Within r2SCAN, Sr8Al12SnO24 in Pm-3m is found to have a formation energy from the elements of -3.16 eV atom⁻¹. Within r2SCAN+U, Na20CoMo9O40 in #82 is found to have a calculated band gap of 0.64 eV. Ti2SnSeS4 in #14 was studied in r2SCAN+rVV10, where its crystal density equals 4.04 g/cc, its formation energy ΔEcp relative to the most competing phases equals 12 meV/atom, its atomisation energy per atom equals 4.78 eV atom⁻¹ and its D(EF) equals 0.13 per eV per atom. Within r2SCAN, LaCeLuPN5 in #69 is found to have a crystal density of 8.05 g/cc, a formation energy ΔEcp relative to the most competing phases of -11 meV/atom and an atomisation energy per atom of 5.99 eV atom⁻¹.